Calculated properties

Li(NH3)B3H8 (Cc), electrons
functional: HSE06+SOC
thermopower at 900 K for a doping level of 1e+18 cm⁻³: -729 μV K⁻¹
thermopower at 900 K for a doping level of 1e+19 cm⁻³: -531 μV K⁻¹
thermopower at 900 K for a doping level of 1e+20 cm⁻³: -334 μV K⁻¹
thermopower at 900 K for a doping level of 1e+21 cm⁻³: -145 μV K⁻¹